{"compound": "transition state for gas-phase ligand exchange between Ta(CH3)3I2 and Al(CH3)3 to give Ta(CH3)4I and Al(CH3)2I", "system": "reaction path with spin multiplicity 1", "method": "ωB97X-D3(BJ)", "breaking Ta–I bond length [Å]": 2.75, "Mayer bond order of the breaking Ta–I bond": 0.93, "breaking Al–C bond length [Å]": 1.98, "Mayer bond order of the breaking Al–C bond": 0.98, "Ta···C separation in the nascent bond [Å]": 3.55, "Mayer bond order (MBO) of the Ta–C bond being formed": 0.09}